When a substitutional antimony impurity at the tellurium site (site 2 of 4) in a sheet of ordered W0.5Mo0.5Te2 (on 1 of 24 sublattice sites) is calculated with DFT-r2SCAN (remark: doubtful), the work function Φ is 4.77 eV.
When a substitutional vanadium impurity at the titanium site (8-fold site) in Ti5Si3C (P6_3/mcm) (on 1 of 20 sublattice sites) is calculated with DFT-PBEsol, the unit-cell parameter a is 7.398 Å, the cell parameter along the c axis is 5.088 Å, the doped-site bond distance d_avg, averaged over the 8 nearest neighbours is 2.532 Å and the relative change in mean atomic volume is -0.805 %.
When a substitutional silicon impurity at the arsenic site (next to 4 Al) in GaAl2PAs2 (P3m1) (on 1 of 8 sublattice sites) is calculated with PBE+D2 (remark: doubtful), the total magnetization of the cell is 0.014 Bohr magnetons and the maximum site-projected spin moment is 0.002 Bohr magnetons.
When a neutral Al-on-In antisite in InAlPSb (R3m) (28-atom cell, from the pure elements) is calculated with DFT-PBE (remark: doubtful: it includes the strain energy of another functional's geometry), the defect formation energy is -0.91 eV.
When AuCrO2 (C2/m) is calculated with DFT (LDA), the unit-cell parameter a is 4.898 Å, the b-axis lattice constant is 2.937 Å and the cell parameter along the c axis is 6.372 Å.
We ran DFT-PBEsol on the (010) surface of HfW2TiO8 (Cmmm) (3.4 Å film) and found that its surface energy is 1.36 J/m².
We ran r2SCAN+rVV10 on the (010) surface of GeSiO4 (Cmmm) (15.3 Å film) and found that its electron affinity χ is 5.35 eV.
When LuAlO3 (R3m) is calculated with DFT-PBE, the unit-cell parameter a is 3.384 Å and the cell parameter along the c axis is 17.66 Å.
We ran rev-vdW-DF2 on a substitutional antimony impurity at the selenium site in MoSeTe (P-3m1) (on 1 of 8 sublattice sites) and found that its substitution energy E_sub is 1.62 eV.
When the ordered Sn0.5Ge0.5Se (110) surface (Cmc2_1) (4.2 Å thick film) is calculated with DFT-PBE, the calculated E_gap is 1.22 eV.
We ran PBE+D3 on a substitutional germanium impurity at the tin site (site 1 of 4) in Ag11CuSn4 (Pmm2) (25% Ge doping) and found that its N(E) within ~0.4 eV of E_F is 0.257 states/eV per atom.
When TlGaSe2 (I4/mcm) is calculated with DFT-r2SCAN, the reciprocal of the direction-averaged inverse hole effective mass is 0.681 m₀.